Computed values

HSE06 on r2SCAN+rVV10 geometries gives Li-In co-doped wurtzite ZnO with 8.33% Li and 8.33% In on the cation sites (stress-free, one quasi-random Zn40Li4In4O48 cell, uniform polarization reversal through the layered hexagonal structure) (remark: not checked against measurements) a ΔE_sw (switching barrier) of 83.5 meV per formula unit.

r2SCAN meta-GGA gives Hf0.5Zr0.5O2 (polar orthorhombic Pca2₁) doped with Mg on 3.12% of the cation sublattice and charge-balanced by vacancies on 1.56% of O sites ((001) film at -2% biaxial strain, one quasi-random Zr16Hf15MgO63 cell, uniform polarization reversal with oxygen crossing the cation planes, through Pbcm) (remark: not checked against measurements) a ΔE_sw (switching barrier) of 138.6 meV per formula unit, a relative energy of the reversed state (initial state = 0, dopants not redistributed) of 0.8 meV per formula unit and a ferroelectric polarization P_s along c, half of the total reversal 2P_s of 65.8 μC/cm².